Simulation summary

HSE06 on r2SCAN geometries predicts that an O atom (bonded to 2 In and 1 Zn; 2.39 Å from the defect) at an O vacancy (charge 0; the missing O was bonded to 3 In and 1 Zn; nearest metals Zn at 1.8 Å, In at 1.8 Å, In at 2.5 Å, In at 2.7 Å and Zn at 3.8 Å) in amorphous InZnO_x (In/Zn = 2/1) (remark: such values missed their lab check; a learned potential made the glass) has a nuclear quadrupole coupling constant C_Q of ¹⁷O of 4.28 MHz.
LAK on r2SCAN geometries predicts that an O atom (bonded to 4 Zn; 2.79 Å from the defect) at interstitial H (charge -1; as H on metal; nearest metals In at 1.8 Å, Zn at 2.7 Å, In at 2.8 Å, Zn at 2.9 Å and Zn at 2.9 Å) in amorphous In-Zn oxide (In:Zn = 1:5) (remark: such values missed their lab check; a learned potential made the glass; usually not the lowest form at this charge; includes a lasting rearrangement of the glass) has a nuclear quadrupole coupling constant C_Q of ¹⁷O of -2.16 MHz.
LAK on r2SCAN geometries predicts that an O atom (bonded to 3 Ga; 3.11 Å from the defect) at an O vacancy (charge 0; the missing O was bonded to 3 Ga; nearest metals Ga at 1.4 Å, Ga at 1.7 Å, Ga at 2.8 Å, Ga at 3.1 Å and Ga at 3.3 Å) in amorphous InGaO_x (In/Ga = 1/5) (remark: such values missed their lab check; a learned potential made the glass; includes a lasting rearrangement of the glass) has a nuclear quadrupole coupling constant C_Q of ¹⁷O of 5.34 MHz.
LAK on r2SCAN geometries predicts that an O atom (bonded to 4 Zn at 1.93 to 2.01 Å) in amorphous InZnO_x (In/Zn = 1/3) (defect-free, quenched sample 5) (remark: such values missed their lab check; a learned potential made the glass) has a nuclear quadrupole coupling constant C_Q of ¹⁷O of -1.08 MHz.
LAK on r2SCAN geometries predicts that an O atom (bonded to 3 In and 1 Zn; 3.52 Å from the defect) at an O vacancy (charge +2; the missing O was bonded to 3 In and 1 Zn; nearest metals Zn at 2.1 Å, In at 2.4 Å, In at 2.5 Å, In at 2.6 Å and In at 3.1 Å) in amorphous In-Zn oxide (In:Zn = 5:1) (remark: such values missed their lab check; a learned potential made the glass) has a nuclear quadrupole coupling constant C_Q of ¹⁷O of 1.39 MHz.
r2SCAN with semicore states gives an O atom (bonded to 2 Ga and 2 Zn at 1.88 to 2.17 Å) in a-InGaZnO4 (cooling rate 3 K/ps) (defect-free, quenched sample 6) (remark: such values missed their lab check; a learned potential made the glass) a nuclear quadrupole coupling constant C_Q of ¹⁷O of 3.37 MHz.
r2SCAN predicts that an O atom (bonded to 1 Ga and 3 Zn; 3.65 Å from the defect) at interstitial H (charge -1; as a hydroxyl; nearest metals Zn at 2.4 Å, Zn at 2.4 Å, Ga at 2.6 Å, In at 2.7 Å and Ga at 3.0 Å) in amorphous In-Ga-Zn-O (In:Ga:Zn = 1:3:6) (remark: such values missed their lab check; a learned potential made the glass; metals trap two of the electrons, and in HSE06 such forms are almost never as stable as charge +1; includes a lasting rearrangement of the glass) has a nuclear quadrupole coupling constant C_Q of ¹⁷O of 2.64 MHz and an EFG asymmetry parameter η of 0.23.
LAK on r2SCAN geometries predicts that an O atom (bonded to 2 In and 2 Zn; 2.63 Å from the defect) at an O vacancy holding two H (charge 0; as two H on metals; the missing O was bonded to 2 In and 1 Zn; nearest metals Zn at 2.0 Å, In at 2.1 Å, Zn at 2.9 Å, In at 3.1 Å and Zn at 3.4 Å) in amorphous In-Ga-Zn oxide (In:Ga:Zn = 2:1:2) (remark: such values missed their lab check; a learned potential made the glass; includes a lasting rearrangement of the glass) has a nuclear quadrupole coupling constant C_Q of ¹⁷O of 1.41 MHz.
r2SCAN predicts that an O atom (neighbours Zn at 1.83 Å (which has 3 O), Zn at 1.96 Å (4 O), Zn at 2.02 Å (4 O), In at 2.40 Å (6 O); 2.82 Å from the defect) at an O vacancy (charge +2; the missing O was bonded to 1 Ga and 3 Zn; nearest metals Zn at 2.2 Å, Ga at 2.2 Å, Zn at 2.2 Å, Zn at 2.6 Å and Ga at 3.2 Å) in amorphous In-Ga-Zn-O (In:Ga:Zn = 2:1:3) (remark: such values missed their lab check; a learned potential made the glass; includes a lasting rearrangement of the glass) has a nuclear quadrupole coupling constant C_Q of ¹⁷O of 1.78 MHz and an EFG asymmetry parameter η of 0.16.
LAK on r2SCAN geometries gives an O atom (bonded to 2 Ga and 1 Zn; 3.08 Å from the defect) at interstitial H (charge -1; as H on metal; nearest metals Zn at 1.7 Å, Zn at 1.7 Å, Zn at 3.2 Å, Ga at 3.3 Å and Ga at 3.3 Å) in amorphous Ga-Zn oxide (Ga:Zn = 1:1) (remark: such values missed their lab check; a learned potential made the glass; usually not the lowest form at this charge) a nuclear quadrupole coupling constant C_Q of ¹⁷O of -4.54 MHz.
HSE06 on r2SCAN geometries gives an O atom (bonded to 3 Ga; 1.79 Å from the defect) at an O vacancy (charge 0; the missing O was bonded to 3 Ga; nearest metals Ga at 1.4 Å, Ga at 1.7 Å, Ga at 2.0 Å, Ga at 3.3 Å and Ga at 3.7 Å) in amorphous In-Ga-Zn oxide (In:Ga:Zn = 1:4:1) (remark: such values missed their lab check; a learned potential made the glass; includes a lasting rearrangement of the glass) a nuclear quadrupole coupling constant C_Q of ¹⁷O of 6.29 MHz.
r2SCAN gives an O atom (bonded to 3 In; to 3 In and 1 Zn without the defect; 2.71 Å from the defect) at interstitial H (charge +1; as a hydroxyl; nearest metals Zn at 2.5 Å, Zn at 2.5 Å, In at 2.7 Å, In at 3.0 Å and In at 3.0 Å) in amorphous InZnO_x (In/Zn = 1/1) (remark: such values missed their lab check; a learned potential made the glass) a nuclear quadrupole coupling constant C_Q of ¹⁷O of 5.18 MHz and an EFG asymmetry parameter η of 0.24.
LAK on r2SCAN geometries predicts that an O atom (bonded to 3 Ga; 2.89 Å from the defect) at interstitial H (charge -1; as H on metal; nearest metals Ga at 1.5 Å, Ga at 2.6 Å, Ga at 2.6 Å, Ga at 2.7 Å and Ga at 3.4 Å) in non-crystalline Ga2O3 (remark: such values missed their lab check; a learned potential made the glass; usually not the lowest form at this charge) has a nuclear quadrupole coupling constant C_Q of ¹⁷O of 5.35 MHz.
LAK on r2SCAN geometries predicts that an O atom (of a hydroxyl; neighbours Zn at 2.11 Å (which has 5 O), In at 2.15 Å (5 O); H at 0.968 Å; 0.97 Å from the defect) at interstitial H (charge -1; as a hydroxyl; nearest metals In at 2.7 Å, Zn at 2.7 Å, Ga at 2.8 Å, Zn at 2.8 Å and Zn at 3.3 Å) in amorphous In-Ga-Zn-O (In:Ga:Zn = 5:1:6) (remark: such values missed their lab check; a learned potential made the glass; it may ionize in a larger cell; metals trap two of the electrons, and in HSE06 such forms are almost never as stable as charge +1) has a nuclear quadrupole coupling constant C_Q of ¹⁷O of -6.70 MHz and an EFG asymmetry parameter η of 0.34.
HSE06 on r2SCAN geometries predicts that an O atom (bonded to 2 In and 1 Ga; 2.54 Å from the defect) at interstitial H (charge +1; as a hydroxyl; nearest metals Ga at 2.5 Å, In at 2.6 Å, In at 2.6 Å, In at 2.9 Å and In at 3.1 Å) in amorphous In-Ga-Zn-O (In:Ga:Zn = 5:1:3) (remark: such values missed their lab check; a learned potential made the glass) has a nuclear quadrupole coupling constant C_Q of ¹⁷O of 5.14 MHz.
r2SCAN gives an O atom (bonded to 2 In and 1 Ga; to 2 In and 2 Ga without the defect; 3.36 Å from the defect) at an O vacancy holding two H (charge +2; as one H on metal and a hydroxyl; the missing O was bonded to 1 In, 1 Ga and 1 Zn; nearest metals Zn at 1.9 Å, Ga at 1.9 Å, In at 2.3 Å, Ga at 3.3 Å and In at 3.7 Å) in amorphous In-Ga-Zn-O (In:Ga:Zn = 3:2:1) (remark: such values missed their lab check; a learned potential made the glass) a nuclear quadrupole coupling constant C_Q of ¹⁷O of 4.57 MHz and an EFG asymmetry parameter η of 0.55.